orthorhombic TaW2B (tantalum tungsten boride) (Cmcm, No. 63); r2SCAN, harmonic; maximum phonon frequency (r2SCAN): 625 cm-1; r2SCAN minimum phonon frequency ω_min over cell-doubling modes (< 0 if imaginary): 14 cm-1; r2SCAN upper-to-lower edge frequency ratio of the lowest phonon band gap (1 if no gap): 1.87
orthorhombic MgAl2SiN4 (Cmc2_1, No. 36); r2SCAN, harmonic; maximum phonon frequency (r2SCAN): 973 cm-1; minimum phonon frequency at zone-boundary points that double the primitive cell (r2SCAN, imaginary shown as negative): 134 cm-1; upper-to-lower edge frequency ratio of the lowest phonon band gap (r2SCAN, 1 if no gap): 1
Cu2MgSiSe4 (Pmn21); r2SCAN, harmonic; maximum phonon frequency (r2SCAN): 436 cm-1; minimum phonon frequency at zone-boundary points that double the primitive cell (r2SCAN, imaginary shown as negative): 42 cm-1; upper-to-lower edge frequency ratio of the lowest phonon band gap (r2SCAN, 1 if no gap): 1.18